{"formula": "ordered ZnSe0.375Te0.625", "sg": "Cm", "xc": "PBEsol", "calculated width of the largest electronic gap close to E_F [eV]": 0.648, "calculated ε(lowest unoccupied) − ε(highest occupied) [eV]": 0.648}
{"formula": "(110) Pd3RhSc4 surface", "sg": "P4/mmm", "case": "11.3-Å-thick slab", "xc": "mBEEF", "remark": "doubtful", "average DOS within approximately ±0.2 eV of the Fermi level [states/eV per atom]": 0.611}
{"formula": "(010) ordered Sn0.5Ge0.25Si0.25O2 surface", "sg": "Imm2", "case": "9.7-Å-thick slab", "xc": "HSEsol", "E_vac − E_VBM [eV]": 8.4}
{"formula": "MnFe3Si4", "sg": "R3", "case": "Ga substituting for Si (next to 6 Fe, 1 Mn and 6 Si), 1 in 16", "xc": "PBEsol+DMFT", "largest local d moment surviving at long times in the paramagnet [Bohr magnetons]": 0.612, "maximum instantaneous local moment of a d shell [Bohr magnetons]": 1.914}